gas-phase dissociative electron attachment e⁻ + MoCp(OH) → Mo(OH)⁻ + Cp by ωB97M-V//ωB97X-D3(BJ) (remark: not checked against measurements) => thermochemical threshold energy at 0 K 3.36 eV
low-density amorphous InGaZnO4 (4.75 g/cm³), O atom (bonded to 2 Ga and 1 Zn; 3.38 Å from the defect) at an O vacancy holding two H (charge +2; as one H on metal and a hydroxyl; the missing O was bonded to 2 In and 1 Zn; nearest metals In at 2.0 Å, Zn at 2.5 Å, Zn at 2.8 Å, Zn at 3.7 Å and Ga at 4.0 Å) by r2SCAN (remark: such values missed their lab check; a learned potential made the glass; includes a lasting rearrangement of the glass) => quadrupole coupling C_Q of ¹⁷O 4.21 MHz, field-gradient asymmetry η 0.88
(100)-oriented Si substrate (2×1, every dimer atom bonded to one Cl) relative to an amorphous SiO2 substrate (4.1 OH/nm²), initial uptake of HfCl4 after the inhibitor (dimethylamino)trimethylsilane (100 Pa; a layer with a one-molecule gap in each cell wherever it stays), under 10 Pa of precursor by transition-state theory on optB88-vdW//r²SCAN+rVV10 (no better than guessing on published processes) (remark: r2SCAN+rVV10 missed its lab check on sticking probabilities; first steps on ideal surfaces, not a film's selectivity; one patch of a glass that a learned potential made; the limits are for a further step that takes 1 s or no time; the slab has a lower form; this approach missed its lab check on selectivity; uptake on Cl-terminated Si is rough; uptake on SiO2 may be too high) => lower limit of log10 of the uptake rate on Cl-terminated Si over that on SiO2 (150 °C) -37.1, lower limit of log10 of the uptake rate on Cl-terminated Si over that on SiO2 (250 °C) -32.4, upper limit of log10 of the uptake rate on Cl-terminated Si over that on SiO2 (150 °C) -27.1, upper limit of log10 of the uptake rate on Cl-terminated Si over that on SiO2 (250 °C) -22.2
clean silicon-terminated germanium (001) surface, 2×1, reaction BH3(g) → BH2* + H* (dissociative adsorption) at the two atoms of one dimer (bare Si and bare Si), surface supercell of 2.56 nm² by r²SCAN+rVV10 (remark: this method missed its lab check on barriers; a higher saddle may lie on the way; the saddle covers only a later part of the step) => activation barrier (from the start of the path) 0.07 eV, transition-state energy (relative to the separated reactants) -2.15 eV, reverse barrier 0.03 eV